DFT results

| crystal | system | theory | remark | thermochemical reaction threshold ΔE(0 K) [eV] |
|---|---|---|---|---|
| gas-phase dissociative electron attachment e⁻ + Mo(O)Me → MoMe⁻ + O | - | B2GP-PLYP-D3(BJ)//ωB97X-D3(BJ) | not checked against measurements; spin-contaminated | 5.78 |
| the gas-phase dissociative electron attachment e⁻ + V(OH)2 → V(OH) + OH⁻ | - | CCSD(T)//ωB97X-D3(BJ) | not checked against measurements | 3.64 |
| gas-phase dissociative ionization e⁻ + InMe(SH) → InMe⁺ + SH + 2 e⁻ | - | ωB97M-V//ωB97X-D3(BJ) | not checked against measurements | 9.23 |
| the gas-phase dissociative electron attachment e⁻ + SiH(OMe)3 → Si(OMe)3 + H⁻ | - | PBE0-D3(BJ)//ωB97X-D3(BJ) | not checked against measurements | 3.33 |
| gas-phase DEA channel Si(SiH₃)Cl₃ + e⁻ → SiCl₃⁻ + SiH₃ | - | PBE0-D3(BJ)//ωB97X-D3(BJ) | not checked against measurements | 0.41 |
| gas-phase electron-impact dissociative ionization AsOI + e⁻ → O⁺ + AsI + 2e⁻ | - | r²SCAN-D4//ωB97X-D3(BJ) | not checked against measurements | 18.73 |
| electron-impact ion-pair formation from gas-phase IrBr₃ giving IrBr₂⁺ and Br⁻ | - | B2GP-PLYP-D3(BJ)//ωB97X-D3(BJ) | not checked against measurements; a ground state's spin is unsure | 8.45 |
| Cl-loss channel forming TaClBr⁻ in DEA to gaseous TaCl₂Br | - | ωB97M-V//ωB97X-D3(BJ) | not checked against measurements; a ground state's spin is unsure | 3.07 |
| gas-phase S⁺ formation via e⁻ + GaS → Ga + S⁺ + 2e⁻ | - | ωB97M-V//ωB97X-D3(BJ) | not checked against measurements | 13.89 |
| H⁻ production by DEA to gas-phase PbH₃ with PbH₂ as the neutral fragment | - | PBE0-D3(BJ)//ωB97X-D3(BJ) | not checked against measurements | 0.75 |
| the gas-phase ion-pair formation e⁻ + C4F10 → n-C3F7⁻ + CF3⁺ + e⁻ | parent molecule: decafluorobutane | PBE0-D3(BJ)//ωB97X-D3(BJ) | not checked against measurements | 10.94 |
| gas-phase dissociative ionization e⁻ + SiHMe2Cl → SiMe2Cl⁺ + H + 2 e⁻ | - | CCSD(T)//ωB97X-D3(BJ) | not checked against measurements | 10.72 |